Calculated properties

Crystal  Symmetry  System  Functional  Remark  Result
(11-1)-oriented Zn2Sn2As3P surface  C2, No. 5  -  r²SCAN+rVV10  -  surface energy 0.83 J/m²
VO2F  P21/c  -  r²SCAN  -  magnetic moment 0.00 μB per atom
SnICl  Pnma, No. 62  -  r²SCAN  -  electron mass in the lightest direction 0.33 mₑ; electron mass in the heaviest direction 1.37 mₑ; electrons' distance to the next band at their edge 0.22 eV; electrons' least distance to the next band, among the states near their edge 0.00 eV; distance from the electrons' edge to the other spin's 0.00 eV; hole mass in the lightest direction 1.87 mₑ
intermetallic TiCrRe2  Fm-3m, No. 225  -  r²SCAN  -  mean ε2 of the transitions between bands from 800 to 2500 nm 89.3; mean absorption of a small sphere in water from 700 to 1350 nm 3.3 μm² per μm³; mean absorption of a small sphere in water from 400 to 700 nm 10.0 μm² per μm³
CsRb2Hf3Ge3TaO16  Cm  (10-1) surface  r²SCAN  -  surface energy 0.69 J/m²
Ba3Al2HfO8 (barium aluminum hafnium oxide)  P-3m1, No. 164  -  r²SCAN  -  density 6.05 g/cm³; energy above competing phases 50 meV/atom; cohesive energy 6.36 eV/atom
SrCa2Co3N3 (strontium calcium cobalt nitride)  Cmmm, No. 65  -  HSE06  -  theoretical band gap 0.76 eV
Cs2In2Sb2I  Immm  (001) surface  r²SCAN+rVV10  -  surface energy 0.26 J/m²
1T-palladium disulfide  -  -  optB86b-vdW  -  magnetic moment 0.00 μB per atom
Sc2VMoC4  P63/mmc  -  PBEsol  -  magnetic moment 0.00 μB per atom
K2Mg3Te4 (potassium magnesium telluride)  Cm, No. 8  -  r²SCAN+rVV10  without LO-TO splitting  highest zone-center phonon 312 cm⁻¹
Au8Si3 (gold silicide)  Ibam, No. 72  -  r²SCAN  -  magnetic moment 0.00 μB per atom